crystal	symmetry	system	method	remark	energy of substitution [eV]
hexagonal WSi2	P6222	Ga substituting for Si, 1 in 18	PET-OMat-S (machine-learned potential)	-	0.27
TaSiC2	P3m1	N substituting for C (site 5 of 6), 1 in 18	PET-OMat-S (machine-learned potential)	-	-1.89
HfNbC2	Pmmm	Y substituting for Hf, under +0.8% of biaxial strain in the (100) plane ({110} on the underlying cubic axes), 1 in 8	PBE	-	1.77
Ba-Sr-Ca-Sn compound BaSrCa2Sn2	Pmn2_1	K_{Ca} (site 2 of 2), 1-in-8 replacement	MACE-MPA-0 (machine-learned potential)	-	1.20
GeSb2S4	R3m	Br_{S} (site 2 of 4), 1-in-16 replacement	PET-OMAD-S (machine-learned potential)	doubtful: it includes the strain energy of another functional's geometry	0.01
InGa3Se4 (indium gallium selenide)	P3m1	S_{Se} (site 3 of 4), 1-in-16 replacement	PBE+D3	doubtful: it includes the strain energy of another functional's geometry	-0.18
Ta-Nb-Ru compound TaNbRu2	P4/mmm	Hf_{Ta}, 1-in-8 replacement	PBE	-	-0.62
Cu2SeBr	R3m	S substituting for Br, 1 in 7	PBEsol	-	0.23
CdZnSe2 (cadmium zinc selenide)	R3m	Au_{Cd}, 1-in-7 replacement	r2SCAN	doubtful: it includes the strain energy of another functional's geometry	2.30
Ti2ZrCN2	I4mm	P substituting for N (next to 2 Ti and 4 Zr), 1 in 10	r2SCAN	-	4.47
GePtS2Se2	-	Sb substituting for Se in a sheet, 1 in 12	PBEsol	-	1.30
Al5P4As	R3m	Se substituting for As, 1 in 4	PBEsol	doubtful: it includes the strain energy of another functional's geometry	0.09